Computed values

The Mg–F complex (Mg<sub>Ga</sub>–F<sub>N</sub>) in wurtzite GaN (charge state -1) was studied in r²SCAN (remark: such values missed their lab check, which had only other elements), where its Ga 2p XPS binding energy shift from the pristine host (initial-state approximation, one atom 3.6 Å away from the defect center) equals -0.26 eV, its Ga 2p XPS binding energy shift from the pristine host (initial-state approximation, one atom 4.1 Å away from the defect center) equals -0.55 eV and its Ga 2p XPS binding energy shift from the pristine host (initial-state approximation, one atom 4.2 Å away from the defect center) equals -0.41 eV.